Computed values

the CH3CH(CH3)NC(CH3)(O)NCH(CH3)CH3 + O → CH3CH(CH3)NC(CH3)(O)NC(CH3)CH3 + OH reaction with all species adsorbed on Co(0001) was studied in harmonic transition-state theory on r2SCAN+rVV10//rev-vdW-DF2 (remark: the same calculation in rev-vdW-DF2 missed its lab check on barriers; its magnetic state may differ from rev-vdW-DF2's), where its log10 of the forward rate constant in s⁻¹ (200 °C, per site at unit coverages) equals -0.9, its log10 of the forward rate constant in s⁻¹ (300 °C, per site at unit coverages) equals 1.5, its log10 of the forward rate constant in s⁻¹ (400 °C, per site at unit coverages) equals 3.2 and its log10 of the backward rate constant in s⁻¹ (300 °C, per site at unit coverages) equals 0.8.

the reaction SiH3SiH2SiH2* → SiH3SiH2* + SiH2* on Si-terminated C54-TiSi2(111) was studied in rev-vdW-DF2, where its Si-Si distance in the transition state (breaking bond) equals 2.69 Å, its magnitude of the transition state's imaginary frequency (rigid slab) equals 84 cm-1, its net Bader charge on the adsorbate in the transition state equals -0.54 e and its zero-point correction to the forward barrier equals -0.01 eV.

the [Ti(C6H4NO2)(OH)3(H2O)] species in an aqueous medium (distorted octahedral, singlet, ligand bound by 1 carboxyl O and 1 ring N; ligand, in any protonation state: picolinate) was studied in ωB97M-V/SMD//B3LYP-D4 with no outer waters, where its intrinsic atomic orbital charge on Ti equals 1.48 e, its intrinsic atomic orbital charge on the picolinate ligand equals -0.48 e, its intrinsic atomic orbital charge on the water ligand equals 0.14 e, its mean intrinsic atomic orbital charge per hydroxide ligand equals -0.38 e and its intrinsic atomic orbital charge on the most positive H equals 0.431 e.

gaseous B(CF3)Cl2⁺ (doublet, cation of: dichloro(trifluoromethyl)borane) was studied in ωB97X-D3(BJ), where its B-C distance equals 2.134 Å, its B-Cl distance (center to ligand) equals 1.651 Å, its smallest C-B-Cl angle equals 106 degrees, its largest C-B-Cl angle equals 107 degrees and its Cl-B-Cl angle equals 147 degrees.